{"compound": "hydroxylated m-ZrO₂(1̄11) slab with 4.5 bridge-bonded OH per nm² of surface", "system": "C atom (in C7H11NZr; bonded to 3 H and N; one of 2 alike) of the adsorbed product of the step O-H* + O-Zr(C5H5)(NMe2)2* → (O)2Zr(C5H5)(NMe2)* + HNMe2 (earlier: ZrCp(NMe2)3 binds at O-H and loses NMe2 as HNMe2), θ = 0.75 nm⁻²", "method": "HSE06 ΔSCF on r²SCAN+rVV10 geometries", "remark": "its lab check passed, but had no case like this; the product may have lower forms", "C 1s core-level binding energy (CLBE, from the surface's pre-adsorption vacuum level, aligned to one measured peak) [eV]": 289.94}
{"compound": "tetragonal PbZr₀.₅Ti₀.₅O₃(001) thin film (space group P4mm) with nickel (001) top and bottom electrodes shorted together", "system": "17 cation planes thick, ending in PbO, ordered alloy, fcc Ni strained to fit the film, single domain, planes counted from the interface that the polarization points away from", "method": "r²SCAN+rVV10", "remark": "not checked against measurements; an interface reacted", "cation ⟨q_Bader⟩ in cation layer 1 [e]": 1.26, "cation ⟨q_Bader⟩ in cation layer 2 [e]": 2.43, "cation ⟨q_Bader⟩ in cation layer 3 [e]": 1.39, "cation ⟨q_Bader⟩ in cation layer 4 [e]": 2.46, "cation ⟨q_Bader⟩ in cation layer 5 [e]": 1.40, "cation ⟨q_Bader⟩ in cation layer 6 [e]": 2.45}
{"compound": "interstitial H near the interface of HfO2 on In-terminated InAs(001)", "system": "6.2 Å into the InAs from interface 1, the upper cation-terminated (001) face of InAs against HfO2, bonded to 1 As at charge +1, bonded to 1 In at charge -1", "method": "HSE06 hybrid DFT", "remark": "one site in one model; one charge is only metastable; its depth differs with its charge; this method missed its lab check; includes rebonding", "ΔQ = (Σ m_i ΔR_i²)^½ between charge states 0 and -1 [amu^½ Å]": 11.0}
{"compound": "ZnEt2 adsorbed on bare tetragonal W2N(001), of the β-Mo2N type", "system": "coverage 0.68 per nm², reacted: split into Zn (on W) and 2 × C2H5 (on W), 2 Zn-C bonds opened", "method": "rev-vdW-DF2", "remark": "the same calculation in r2SCAN+rVV10 missed its lab check; the surface is metastable, as it has a lower form; other products may be lower", "reactive adsorption energy from the gas (negative if exothermic) [eV]": -3.15}
{"compound": "an antiparallel bilayer of CdCl2 sliding from AbC AcB to AbC BaC stacking", "system": "sites lettered from the bottom, anions in capitals", "method": "DFT-LDA", "remark": "not checked against measurements", "monolayer 2D elastic constant C11 [N/m]": 33.3, "monolayer 2D elastic constant C12 [N/m]": 10.5}
{"compound": "amorphous InGaZnO_x (In/Ga/Zn molar ratio 5/1/3)", "system": "Zn atom (bonded to 4 O; 2.71 Å from the defect) at an O vacancy with one H 3.0 Å away (charge -1; as H on metal; the missing O was bonded to 1 Ga and 2 Zn; the metals nearest to the vacant site are Ga at 1.6 Å, Zn at 1.7 Å, Zn at 2.0 Å, Zn at 3.0 Å and Zn at 3.2 Å)", "method": "r2SCAN meta-GGA", "remark": "not checked against measurements; a learned potential made the glass; it may ionize in a larger cell; metals trap two of the electrons, and in HSE06 such forms are almost never as stable as charge +1; without the cell's charged background, about 0.2 eV higher per unit of positive charge; with the core hole its sign may differ", "ΔE_B(Zn 1s, initial state) with respect to the pristine-film Zn average [eV]": -0.16, "Zn 1s BE shift (initial state only, same atom, defective minus pristine) [eV]": -0.14}
{"compound": "interstitial C near the interface of nitrided SiO2 on the polar faces of 4H-SiC", "system": "0.6 Å into the amorphous SiO2 from interface 2, the C face, (000-1), of 4H-SiC against nitrided SiO2, bonded to 2 C at charge +2, bonded to 1 C + 3 Si at charge -2", "method": "HSE06 hybrid DFT", "remark": "one site in one model; the defect moves or rebonds away from this site", "net spin magnetic moment in charge state +1 [μ_B]": 1, "nearest-neighbor distance of the C atom, to Si, charge state +1 [angstrom]": 1.839, "atomic charge of C in the intrinsic atomic orbital basis, charge state +1 [e]": -0.82, "largest atomic Hirshfeld spin population, on C, charge state +1 [μ_B]": 0.61}
{"compound": "excess Be atom in non-crystalline W₅₀Si₂₀N₃₀", "system": "initially placed in the largest voids and relaxed, averaged over sites", "method": "r2SCAN meta-GGA", "remark": "not checked against measurements; a learned potential made the glass", "E_sol (ref. bulk Be) [eV]": -0.37}
{"compound": "aminated monoclinic HfO2(001), with 3.8 bridging NH2 and 3.8 bridging OH per nm², then modified (added HF: 0.9 per nm²)", "system": "recoil ejection of F from the surface, PKA: F with 2 F–Hf bonds to the surface, depth from topmost atom: 1.60 Å, E_PKA = 10.18 eV, direction: outward normal, cell: 1.06 nm², temperature: 0 K, one trajectory", "method": "r²SCAN molecular dynamics", "remark": "the fragment may still share charge with the slab where its flight was stopped", "attractive force drawing F back to the surface after 42.93 fs [eV/Å]": 1.00, "attractive force drawing F back to the surface after 49.37 fs [eV/Å]": 0.85, "attractive force drawing F back to the surface after 57.42 fs [eV/Å]": 0.75, "attractive force drawing F back to the surface after 65.81 fs [eV/Å]": 0.51, "attractive force drawing F back to the surface after 74.47 fs [eV/Å]": 0.46}
{"compound": "MoBr₄* → MoBr₃* + Br* step on Si-terminated Mo₃Si(110) at a CH₃ precoverage of 7.4 nm⁻²", "system": "supercell area of 1.35 nm²", "method": "harmonic transition-state theory on optB88-vdW//rev-vdW-DF2", "remark": "the same calculation in rev-vdW-DF2 missed its lab check on clean surfaces' barriers; the layer has a lower arrangement that the search missed; the barrier may be far too high, as the top wasn't joined to the reactant; any barrier to entering the layer is left out; no saddle, as the path falls straight to the products; may be too fast, as any rise to the separated fragments isn't counted", "log10 of the unblocked reaction probability per gas-surface encounter at 300 °C (no blocking by the layer)": -11.9}
{"compound": "clean β-Ga₂O₃(010)", "system": "reaction GaCl3(NMe3)2* + 3 H* (on O) → Ga vacancy holding 3 H + GaCl3(NMe3)2(g) at a top Ga atom (originally bonded to 3 O), 1.37 nm² supercell", "method": "RPBE//r²SCAN+rVV10", "remark": "not checked against measurements; a state may be metastable; the surface is metastable, as it has a lower form", "desorption energy of the etching product [eV]": -0.52}
{"compound": "β-Si3N4", "space_group": "P63/m", "system": "Ge on Si's site next to Hf on Si's site, net spin 1 μB at charge -1 and 0 μB at charge -2, in a metastable form at charge -1", "method": "HSE06 hybrid DFT", "remark": "it has rearranged away from the named sites; one charge is never the lowest (negative U); such values missed their lab check", "Franck–Condon shift d_FC in charge state -1, from the geometry of charge state -2 [eV]": 1.44, "Franck–Condon shift d_FC in charge state -2, from the geometry of charge state -1 [eV]": 1.36}
{"compound": "gas-phase ion-pair formation e⁻ + SiMe3(OiPr) → SiMe2(OiPr)⁺ + CH3⁻ + e⁻", "method": "CCSD(T)//ωB97X-D3(BJ)", "remark": "not checked against measurements", "thermodynamic threshold energy at 0 K [eV]": 9.78}
{"compound": "amorphous In-Ga-Zn oxide (In:Ga:Zn = 10:1:1)", "system": "In atom (with a share of the trapped electrons; neighbours O at 2.16, 2.19, 2.27 and 2.32 Å; nearest metal In at 2.99 Å; 2.04 Å from the defect) at an O vacancy holding one H (charge -1; as H on metal; the missing O was bonded to 4 In; nearest metals In at 2.0 Å, In at 2.0 Å, In at 2.5 Å, In at 2.5 Å and Zn at 3.4 Å)", "method": "r²SCAN ΔSCF", "remark": "not checked against measurements; a learned potential made the glass; it may ionize in a larger cell; metals trap two of the electrons, and in HSE06 such forms are almost never as stable as charge +1; without the cell's charged background, about 0.2 eV higher per unit of positive charge", "ΔBE(In 3d) relative to the In mean in the defect-free film [eV]": -0.56}
{"compound": "the reaction C2* → 2 C* on Ru/Si-terminated CsCl-type RuSi(110) precovered with 12.3 Si per nm²", "system": "0.97 nm² cell", "method": "harmonic transition-state theory on RPBE//rev-vdW-DF2", "remark": "the saddle has no imaginary mode on a rigid slab", "common logarithm of the rate constant of the back reaction in s⁻¹ per site, at 300 °C and unit coverages": 1.1}
{"compound": "(0001)-oriented hexagonal La₂O₃ with a hydroxylated surface (OH coverage: 10.0 nm⁻²)", "system": "band of the O-H stretch of weakly hydrogen-bonded OH bonded to three La (the lower in wavenumber of 2 such; one mode per cell) at the reacting site after the step O-HfCl3* + H2O → O-HfCl2(OH)* + HCl (earlier: HfCl4 binds at O-H and loses Cl as HCl), 1.2 nm² surface cell", "method": "r²SCAN+rVV10", "remark": "such values missed their lab check in r2SCAN+rVV10; one of several forms of this termination; the product may have lower forms", "harmonic wavenumber [1/cm]": 3657, "harmonic wavenumber with deuterium substituted for hydrogen [1/cm]": 2662}